| Compound | System | Method | Remark | Result |
|---|---|---|---|---|
| amorphous mixed oxide of indium, gallium and zinc in the atomic proportions 3:1:1 | In atom (bonded to 5 O; 3.13 Å from the defect) at an O vacancy holding one H (charge -1; as H on metal; the missing O was bonded to 3 In and 1 Ga; nearest metals Ga at 1.7 Å, In at 2.4 Å, In at 2.6 Å, In at 2.9 Å and In at 3.4 Å) | LAK on r²SCAN geometries | such values missed their lab check, which had only other elements; a learned potential made the glass; it may ionize in a larger cell; metals trap two of the electrons, and in HSE06 such forms are almost never as stable as charge +1; includes a lasting rearrangement of the glass | quadrupole coupling C_Q of ¹¹⁵In 177 MHz |
| amorphous mixed oxide of indium, gallium and zinc in the atomic proportions 1:1:2 | In atom (bonded to 5 O at 2.08 to 2.24 Å), quenched structure 5, no defects | LAK on r²SCAN geometries | such values missed their lab check, which had only other elements; a learned potential made the glass | quadrupole coupling C_Q of ¹¹⁵In 75 MHz |
| InGaZnO4 (amorphous, quench rate = 270 K/ps) | In atom (bonded to 4 O; to 6 O without the defect; 3.71 Å from the defect) at interstitial H (charge +1; as a hydroxyl; nearest metals Zn at 2.6 Å, Zn at 2.6 Å, Zn at 2.7 Å, In at 2.9 Å and Ga at 3.1 Å) | r²SCAN | such values missed their lab check, which had only other elements; a learned potential made the glass | quadrupole coupling C_Q of ¹¹⁵In 245 MHz; field-gradient asymmetry η 0.60 |
| amorphous mixed oxide of indium, gallium and zinc in the atomic proportions 2:3:1 | In atom (bonded to 5 O at 2.07 to 2.21 Å), quenched structure 1, no defects | r²SCAN with semicore states | such values missed their lab check, which had only other elements; a learned potential made the glass | quadrupole coupling C_Q of ¹¹⁵In -160 MHz |
| amorphous In-Zn oxide (In:Zn = 1:1) | In atom (bonded to 6 O; to 5 O without the defect; 2.87 Å from the defect) at an O vacancy holding two H (charge +2; as one H on metal and a hydroxyl; the missing O was bonded to 4 In; nearest metals In at 2.0 Å, In at 2.1 Å, In at 2.4 Å, In at 2.6 Å and In at 3.5 Å) | HSE06 on r²SCAN geometries | such values missed their lab check, which had only other elements; a learned potential made the glass | quadrupole coupling C_Q of ¹¹⁵In -150 MHz |
| amorphous mixed oxide of indium, gallium and zinc in the atomic proportions 4:1:1 | In atom (bonded to 5 O; 3.24 Å from the defect) at an O vacancy holding two H (charge 0; as two H on metals; the missing O was bonded to 2 In, 1 Ga and 1 Zn; nearest metals Ga at 2.0 Å, In at 2.4 Å, Zn at 2.4 Å, In at 2.5 Å and In at 3.2 Å) | r²SCAN | such values missed their lab check, which had only other elements; a learned potential made the glass | quadrupole coupling C_Q of ¹¹⁵In 304 MHz; field-gradient asymmetry η 0.84 |
| amorphous mixed oxide of indium, gallium and zinc in the atomic proportions 2:1:1 | In atom (bonded to 6 O; 2.99 Å from the defect) at interstitial H (charge -1; as a hydroxyl; nearest metals In at 2.5 Å, In at 2.7 Å, Zn at 2.7 Å, In at 2.8 Å and Ga at 3.0 Å) | HSE06 on r²SCAN geometries | such values missed their lab check, which had only other elements; a learned potential made the glass; metals trap two of the electrons, and in HSE06 such forms are almost never as stable as charge +1; includes a lasting rearrangement of the glass | quadrupole coupling C_Q of ¹¹⁵In 100 MHz |
| In2O3 (amorphous) | In atom (bonded to 6 O; to 5 O without the defect; 3.42 Å from the defect) at an O vacancy holding one H (charge +1; as H on metal; the missing O was bonded to 4 In; nearest metals In at 1.8 Å, In at 2.6 Å, In at 2.6 Å, In at 3.6 Å and In at 3.6 Å) | HSE06 on r²SCAN geometries | such values missed their lab check, which had only other elements; a learned potential made the glass; includes a lasting rearrangement of the glass | quadrupole coupling C_Q of ¹¹⁵In 362 MHz |